Computed values

B2 TiRu, ruthenium-site manganese, 1/16 substitution / r2SCAN+rVV10 (remark: doubtful: the average over energy may be far from the value at the Fermi level itself, and can even change the other way) / electronic density of states near the Fermi level (within about 0.4 eV) 0.239 states/eV per atom
In3AlN3As in #6 / optPBE-vdW / electronic density of states near the Fermi level (within about 0.4 eV) 0.149 states/eV per atom
HfWSi in #62, hafnium-site gold, 1/8 substitution / r2SCAN / electronic density of states near the Fermi level (within about 0.4 eV) 0.331 states/eV per atom
ordered LaZn2Ga0.5Al1.5 in #115, neutral lanthanum vacancy, calculated in a cell of 30 atoms / r2SCAN / electronic density of states near the Fermi level (within about 0.4 eV) 0.338 states/eV per atom
HfW2RuO8 in #35, oxygen-site nitrogen (site 1 of 4), 1/16 substitution / HSE06 / electronic density of states near the Fermi level (within about 0.4 eV) 0.133 states/eV per atom
CaAuZnGa2 in Imm2 / r2SCAN+SOC / electronic density of states near the Fermi level (within about 0.4 eV) 0.356 states/eV per atom
CuNiZn2Si in P2/m / r2SCAN (remark: doubtful) / electronic density of states near the Fermi level (within about 0.4 eV) 0.244 states/eV per atom
Ta4Nb2TiC7 in #8 / r2SCAN / electronic density of states near the Fermi level (within about 0.4 eV) 0.334 states/eV per atom
Nb2FePd in P4/mmm, Ni substituting for Fe, 12.5% Ni / vdW-DF3-opt2 / electronic density of states near the Fermi level (within about 0.4 eV) 0.935 states/eV per atom
W2Ru5Co in #38 / LDA / electronic density of states near the Fermi level (within about 0.4 eV) 0.932 states/eV per atom
Pd2AuSn in #123 / HSE03 / electronic density of states near the Fermi level (within about 0.4 eV) 0.421 states/eV per atom
PdCoGe in #189, neutral germanium vacancy (next to 3 Co, 2 Ge and 6 Pd), calculated in a cell of 27 atoms / PBEsol (remark: not the ground state) / electronic density of states near the Fermi level (within about 0.4 eV) 1.211 states/eV per atom / spin polarisation of the electronic states near the Fermi level -55.79 % / largest on-site spin moment 1.347 μ_B
TaMoN in #129, molybdenum-site gold, 1/8 substitution / r2SCAN+SOC / electronic density of states near the Fermi level (within about 0.4 eV) 0.349 states/eV per atom
AgCu2AlS4 in #121, aluminum-site cadmium, 1/4 substitution / PBEsol / electronic density of states near the Fermi level (within about 0.4 eV) 0.629 states/eV per atom
ordered W0.5Mo0.5Si2C3 in #156, silicon-site bismuth (site 1 of 4), 1/16 substitution / r2SCAN+SOC / electronic density of states near the Fermi level (within about 0.4 eV) 0.316 states/eV per atom
SnGe11 in #6, germanium-site phosphorus (site 1 of 11), 1/44 substitution / HSE12s (remark: doubtful) / electronic density of states near the Fermi level (within about 0.4 eV) 0.107 states/eV per atom